First-principles data

We ran r2SCAN+rVV10 on rev-vdW-DF2 geometries on one Ta atom on a substrate-free 1H-NbS2 single layer with an isolated S vacancy in the upper atomic plane of S (remark: this method missed its lab check; at its deepest site the atom has taken the place of one Nb, which it pushed off; noisy, as this method makes the sheet falsely magnetic) and found that its E_bind at the most favourable binding site, free-atom reference, positive when bound is 7.32 eV and its lowest-energy-site energy with respect to an adatom on the pristine monolayer is 0.10 eV.
We ran LAK on r2SCAN geometries on an O atom (bonded to 3 In; 1.93 Å from the defect) at interstitial H (charge +1; as a hydroxyl; nearest metals Ga at 2.4 Å, In at 2.6 Å, In at 2.7 Å, In at 2.8 Å and In at 3.1 Å) in amorphous In-Ga oxide (In:Ga = 3:1) (remark: such values missed their lab check; a learned potential made the glass) and found that its NQCC C_Q for ¹⁷O is 3.56 MHz.
We ran DD-r2SCAN on a C–C defect pair (C_O–C_Al) in α-aluminum oxide (energetically preferred configuration in each charge state) (remark: not checked against measurements) and found that its (0/-1) level relative to the valence band maximum is 4.72 eV, its pressure coefficient of ε(0/-1) − E_V is 2 meV/GPa and its linear pressure coefficient of E_CBM − ε(0/-1) is 49 meV/GPa.
When the etch step (*N)Si(OH)3 + H2O(g) → *NH + Si(OH)4(g) (H2O breaking the last Si-N back bond, with a neighbouring group of the surface as the proton's relay; once the site has reacted with 2 H2O) on OH/NH-terminated β-Si3N4(0001) (6.0 OH/nm², 6.0 NH/nm²) (A_cell = 1.50 nm²) is calculated with r2SCAN+rVV10 (remark: one edge is a state of the slab's back; the reference surface relaxed to a lower form; the surface is metastable, as it has a lower form), the position of the slab's highest filled level prior to reaction, with the vacuum level set to zero is -6.48 eV, the E_LUMO (slab, before reaction, vs. vacuum) is -1.83 eV, the slab HOMO energy vs. vacuum after reaction, with any gas-phase product removed is -5.90 eV and the vacuum-aligned lowest unoccupied level of the product slab, free of gaseous products is -1.26 eV.
We ran rev-vdW-DF2 on solid Sn(S2CNEt2)4 (molecular crystal in the C2/c structure, primitive cell of 2 formula units) (remark: this method missed its lab check on differences between like compounds; melting and decomposition are ignored; this method overstates metal-organics' vapor pressures, on average over tenfold; this functional's sublimation energies depend on the pseudopotentials) and found that its log10(p_vap/Pa) at 25 °C is -21.9, its log10(p_vap/Pa) at 325 °C is 0.1, its log10(p_vap/Pa) at 375 °C is 1.8, its log10(p_vap/Pa) at 425 °C is 3.2 and its sublimation temperature T_sub at a vapour pressure of 1 mmHg is 659 K.
When the band of the O-H stretch of hydrogen-bonded OH bonded to Si (the 2nd highest in wavenumber of 3 such; one mode per cell) at the reacting site after the step O-H* + Si(nPr)(OMe)3 → O-Si(OMe)3* + C3H8 on (101) surface of α-cristobalite SiO2 with 4.9 Q³ silanols/nm² (1.6 nm² per periodic cell) is calculated with r2SCAN+rVV10 (remark: such values missed their lab check in r2SCAN+rVV10; the product may have lower forms; rough for a hydrogen-bonded group), the fundamental frequency in the Morse oscillator model is 3343 cm⁻¹.
When a parallel bilayer of GaSe-type AlS on GaS midway between AbbA BccB and AbbA CaaC stacking (sites lettered from the bottom, anions in capitals, strained to a common lattice) is calculated with r2SCAN+rVV10 (remark: not checked against measurements), the total energy minus that of the AbbA BccB stacking sequence is 12.17 meV per unit cell, the interlayer distance between facing atomic planes is 3.330 Å and the electrostatic potential offset between vacuum plateaus (top minus bottom) is 24.4 mV.
When Y on Zr's site next to a vacancy of O in HfZrO4 in Pc (polar orthorhombic phase, Hf and Zr in alternate (001) planes, charge 0, spin 1/2, on the O site with 1 Hf and 2 Zr at a mean 2.11 Å, about C1 symmetry, nucleus: Hf with 6 O at 2.03 to 2.20 Å, with the most spin) is calculated with DFT-HSE06 (remark: the isotropic part lacks core polarization), the ¹⁷⁷Hf principal hyperfine coupling constant (smallest in magnitude) is 123 MHz, the ¹⁷⁷Hf principal hyperfine coupling constant (middle by magnitude) is 124 MHz and the largest-magnitude principal value of the ¹⁷⁷Hf hyperfine tensor is 154 MHz.
We ran DFT-HSE06 on Os on Ga's site in InGaZnO4 in P2/m (Ga and Zn ordered in rows, charge 0, spin 3/2, about Cs symmetry, nucleus: O with 1 Ga at 1.84 Å, 1 Os at 1.96 Å and 1 Zn at 2.03 Å, 1.96 Å from the atom with the most spin, mean of 2 alike) and found that its isotropic hyperfine interaction with the oxygen-17 nucleus is -13.0 MHz, its ¹⁷O anisotropic HFCC A_aniso (A∥ = A_iso + 2A_aniso) is 3.43 MHz, its ¹⁷O quadrupolar coupling constant C_Q is 4.63 MHz, its asymmetry of the EFG tensor is 0.60, its site spin magnetisation (Voronoi-cell integration) is 0.178 electrons and its PAW-sphere s spin population of the atom is 0.005 electrons.
When an In atom (with a share of the trapped electrons; neighbours O at 2.12, 2.25, 2.27 and 2.29 Å; nearest metal Ga at 2.75 Å; 1.97 Å from the defect) at an O vacancy holding one H (charge -1; as H on metal; the missing O was bonded to 2 In and 1 Ga; nearest metals Ga at 1.5 Å, In at 2.0 Å, In at 2.6 Å, In at 3.2 Å and Ga at 3.2 Å) in a-InGaO (In:Ga = 2:1) is calculated with LAK on r2SCAN geometries (remark: such values missed their lab check, which had only other elements; a learned potential made the glass; it may ionize in a larger cell; metals trap two of the electrons, and in HSE06 such forms are almost never as stable as charge +1), the C_Q(¹¹⁵In) is -139 MHz and the asymmetry η_Q of the quadrupole coupling tensor is 0.31.
We ran RPBE on rescaled r2SCAN geometries on a self-supporting film (orientation (001), thickness 1.43 nm) of Al3Ru2 in #139 ([010] transport at 300 K, 10 atomic layers, two Al-terminated surfaces with an as-cut outer Al–Ru interlayer distance of 1.26 Å) (remark: not checked against measurements) and found that its ballistic Landauer conductance per width is 8.97 G₀/nm, its ballistic electrical conductance divided by cross-section area is 0.480 ×10¹⁵ S/m², its Sharvin conductance per unit area relative to the bulk value is 1.01 and its conductivity normalised by its bulk value at the same constant τ is 1.11.
We ran DFT-HSE06 on C on N's site next to N on O's site in Si2N2O in Cmc21 (in its lowest form at each charge) (remark: its two charges lie on unlike sites or axes; not checked against measurements) and found that its (0/-1) level relative to the valence band maximum is 2.22 eV, its pressure coefficient of ε(0/-1) − E_V is 58 meV/GPa and its linear pressure coefficient of E_CBM − ε(0/-1) is 0 meV/GPa.
We ran DD-PBE0 on HSE06 geometries on Al on Ge's site next to a vacancy of O in alpha-quartz GeO2 in P3121 (charge 0, spin 1/2, about C1 symmetry, nucleus: Ge with 4 O at 1.73 to 1.75 Å, 3.17 Å from the atom with the most spin) (remark: the isotropic part lacks core polarization) and found that its isotropic hyperfine coupling A_iso of the ⁷³Ge nucleus is -22.0 MHz and its anisotropic ⁷³Ge hyperfine coupling constant b (A∥ = a + 2b) is -1.09 MHz.
When an added oxygen atom in amorphous Mo2C (averaged over supercells, half-occupancy condition for the most stable site with an ideal triplet O2 gas) is calculated with DFT-r2SCAN (remark: not checked against measurements; a most stable site has a host atom moved to another place, and a lower one may have been missed; a learned potential made the glass), the log10 gas pressure (bar, 25 °C) is -77.9, the log10 gas pressure (bar, 100 °C) is -60.3 and the log10 gas pressure (bar, 400 °C) is -29.2.
When W at the Zr position in monoclinic zirconium dioxide (charge 0, spin 1, about C1 symmetry, nucleus: W with 7 O at 2.02 to 2.20 Å, part of the defect and with the most spin) is calculated with PBEsol on HSE06 geometries, the site spin magnetisation (Voronoi-cell integration) is 1.345 electrons.
We ran optB88-vdW//rev-vdW-DF2 on Ir(CH2CHCH2)3 on Ir(111) with 5.6 preadsorbed NH per nm² (slab cell with a surface area of 1.61 nm²) (remark: the same calculation in rev-vdW-DF2 missed its lab check on clean surfaces; the layer has a lower arrangement that the search missed; the search may have missed a lower arrangement of the layer; it binds differently on the clean surface) and found that its change in adsorption energy relative to the clean surface (positive = weaker binding) is 0.46 eV.
When Cd migration by the vacancy mechanism in TiSi in Pnma (on Si's site, paired with a vacancy of Si, axes b < c < a) is calculated with optB86b-vdW on r2SCAN geometries (remark: not checked against measurements), the E_b(solute–vacancy), with E_b > 0 for attraction is 0.13 eV.
We ran DFT-PBEsol on perovskite BaZrO3 with 1 Zr vacancy and 2 O vacancies in 8 formula units (lowest arrangement found, stress-free, space group Pm, pseudocubic axes a ≤ b ≤ c, single domain at 0 K and fixed strain) (remark: the same calculation in r2SCAN+rVV10 missed its lab check; the cell is polar, so this may be a frozen ferroelectric's response; its symmetry isn't settled) and found that its average static dielectric constant is 62.9, its static dielectric constant ε_0 in the a direction is 74.7, its static dielectric constant along b is 71.5 and its static dielectric constant along c is 42.5.
When an O atom (of a hydroxyl; neighbours Ga at 1.93 Å (which has 4 O), Zn at 2.07 Å (4 O), Zn at 2.31 Å (5 O); H at 0.969 Å; 0.97 Å from the defect) at interstitial H (charge +1; as a hydroxyl; nearest metals Ga at 2.5 Å, Zn at 2.6 Å, Zn at 2.9 Å, Zn at 2.9 Å and Zn at 3.0 Å) in amorphous Ga-Zn oxide (Ga:Zn = 1:5) is calculated with LAK with a full core hole on r2SCAN geometries (remark: such values missed their lab check; a learned potential made the glass), the shift in the O K-edge absorption threshold with respect to the same atom without the defect is 1.53 eV and the O K-edge XAS spectral centroid relative to that of the same atom in the absence of the defect is 0.98 eV.
When an O atom (bonded to 3 Ga; 2.96 Å from the defect) at an O vacancy with one H 3.9 Å away (charge -1; as H on metal; the missing O was bonded to 3 Ga; the metals nearest to the vacant site are Ga at 1.3 Å, Ga at 1.5 Å, Zn at 1.8 Å, Zn at 3.2 Å and Zn at 3.3 Å) in a-GaZnO (Ga:Zn = 1:1) is calculated with DFT-r2SCAN (remark: not checked against measurements; a learned potential made the glass; metals trap two of the electrons; without the cell's charged background, about 0.2 eV higher per unit of positive charge; with the core hole its sign may differ), the initial-state contribution to the O 1s binding energy shift from the average over O atoms in the defect-free film is 0.27 eV and the initial-state O 1s core-level binding energy shift relative to the same atom in the defect-free structure is -0.11 eV.
We ran HSE06 + one-dimensional multiphonon theory on K at the Ga position in beta-gallium(III) oxide (Ga site in a shell of 6 O, mean radius 2.00 Å, charge states +1 and 0 with net moments of 1 μB and 0 μB respectively) (remark: the same atoms are lower as another defect; the carrier changes its orbital on the way; other routes probably dominate; such values missed their lab check badly, and real capture can be far faster) and found that its σ_n (direct multiphonon, 300 K, q = +1) is 2e-22 cm², its σ_n (direct multiphonon, 150 K, q = +1) is 1.1e-23 cm², its σ_n (direct multiphonon, 450 K, q = +1) is 2.8e-21 cm², its electron trapping coefficient at room temperature via direct multiphonon emission, trap charge state +1 prior to capture is 4.5e-15 cm³/s and its E_a of the electron capture cross section around 300 K, defect initially in charge state +1 is 0.15 eV.
We ran rev-vdW-DF2 on CH3CCH adsorbed on Al/Cu-terminated θ-CuAl2(101) and found that its change in zero-point vibrational energy (ZPVE) upon adsorption is 0.06 eV, its Bader charge on the adsorbate (net) is -1.40 e, its work-function difference between the surface with and without the adsorbate, one adsorbate per 1.41 nm² is -0.18 eV and its highest harmonic vibrational frequency of the adsorbate is 2982 cm⁻¹.
We ran HSE06 at r2SCAN's lattice on a Si–N defect pair (Si_In–N_O) in bixbyite indium(III) oxide in #206 (charge +4, C1 symmetry, local vibrational mode: the 3rd highest of 6 found about its light atoms) (remark: its lab check passed, but had no case like this; the defect has a further local mode, which wasn't calculated) and found that its ω_harm is 882 cm⁻¹.
We ran DFT-r2SCAN on a self-supporting film (orientation (110), thickness 0.78 nm) of tantalum mononitride in #225 (5-atomic-layer film with current flowing along [1-10] at 300 K) (remark: not checked against measurements; magnetic here, unlike the bulk, perhaps spuriously) and found that its Sharvin conductance per unit width with E_F shifted by -0.2 eV is 6.54 G₀/nm, its Sharvin conductance per unit width with E_F shifted by -0.1 eV is 6.46 G₀/nm, its Sharvin conductance per unit width with E_F shifted by +0.1 eV is 5.90 G₀/nm and its Sharvin conductance per unit width with E_F shifted by +0.2 eV is 5.55 G₀/nm.